DFT results

Within DFT (r2SCAN), a Zn atom (bonded to 4 O; 2.49 Å from the defect) at two interstitial H from a split H2 (charge 0; as one H on metal and a hydroxyl; the metals nearest to either H are Zn at 1.6 Å, Zn at 1.7 Å, Zn at 2.5 Å, Zn at 2.5 Å and In at 2.7 Å) in amorphous In-Zn oxide (In:Zn = 1:3) (remark: not checked against measurements; a learned potential made the glass; includes a lasting rearrangement of the glass; with the core hole its sign may differ) is found to have an initial-state Zn 1s core-level binding energy shift relative to the Zn average in the defect-free film of 0.42 eV and an initial-state ΔBE(Zn 1s) vs. the same atom without the defect of 0.55 eV.